First-principles data

Calculations on KSmAg6Sc3NbO12 in #149 with r2SCAN yield a volume of 15.2 A^3/atom.
With r2SCAN, we obtain for MnGaSi in #123 a net magnetization of 0.70 Bohr magnetons per atom.
With r2SCAN, we obtain for Ni4AlSi3(111) in #6 (treated as non-magnetic) a γ_surf of 1.88 J m-2.
Calculations on V3O4 in #109 (transition: Néel) with r2SCAN+U fit to orders yield a mean-field Néel temperature T_N from energy mapping of 596 K and a Weiss temperature θ from a fit to spin-configuration energies of -164 K.
With r2SCAN, we obtain for Sc2GaN3 in #156 (treated as non-magnetic) a volume of 11.4 A^3/atom.
Calculations on CaTi2O4 in #88 with r2SCANh yield a theoretical minimum direct band gap of 1.75 eV and a crystal density of 3.80 g/cm³.
Calculations on Pd2Al3O7 in #143 with r2SCAN yield a crystal density of 5.76 g/cm³, an energy above the convex hull of competing phases of 102 meV/atom, a cohesive energy of 5.41 eV atom⁻¹ and a DOS at EF of 0.17 per eV per atom.
With r2SCAN+rVV10, we obtain for Ru3As2 in C2/m a crystal density of 10.34 g/cm³, an energy above the convex hull of competing phases of 142 meV/atom, a cohesive energy of 5.38 eV atom⁻¹ and a DOS at EF of 0.72 per eV per atom.